Calculated properties

- the reaction N2H4* → 2 NH2* on Mo(110) precovered with 10.7 O per nm², 1.12 nm² cell: harmonic transition-state theory on optB88-vdW//rev-vdW-DF2 (remark: the same calculation in rev-vdW-DF2 missed its lab check on clean surfaces' barriers; the layer has a lower arrangement that the search missed; any barrier to entering the layer is left out) log10 of the reactive sticking probability at 300 °C, assuming no blocking by the layer 0.0
- formation of 2 O* from surface-bound O2 on the (10-15) facet of Ru with C2H5 already adsorbed at an areal density of 5.9 nm⁻², surface cell area 1.35 nm²: harmonic transition-state theory on optB88-vdW//rev-vdW-DF2 (remark: the same calculation in rev-vdW-DF2 missed its lab check on clean surfaces' barriers; the layer has a lower arrangement that the search missed; the layer rearranges into a higher form than its reference, and a lower one may exist; the search may have missed a lower arrangement of the layer; any barrier to entering the layer is left out) log10 of the reactive sticking probability at 300 °C, assuming no blocking by the layer 0.0
- reaction Rh(cod)(Cp)* → Rh(cyclo[CH2CH2CHCHCH2CHCHCH])(Cp)* + H* on Rh(111) precovered with 1.3 (Cp) per nm², 1.57 nm² cell, cod: 1,5-cyclooctadiene: harmonic transition-state theory on r2SCAN+rVV10//rev-vdW-DF2 (remark: the same calculation in rev-vdW-DF2 missed its lab check on clean surfaces' barriers; any barrier to entering the layer is left out; the slab's lower magnetic state isn't used; may be too fast, as any rise to the separated fragments isn't counted) log10 of the reactive sticking probability at 300 °C, assuming no blocking by the layer 0.0